- Cd5OTe4 (I-4m2, #119), -2.4% strain applied along the [001] axis: PBEsol computed band gap 0.44 eV
- Ca4TeSF4 (Cmmm, #65), ε = +2.4% along [010], all other strain components zero: HSE06 computed minimum direct band gap 3.555 eV, median energy of optical excitations 6.699 eV
- MnPt3Ni12 (P4/mmm, #123): optB88-vdW magnetization M 0.73 μB/atom
- KAgO2 (Pmmm, #47), -3% biaxial strain parallel to (001), zero out-of-plane strain: AM05 m_e* 0.69 m_0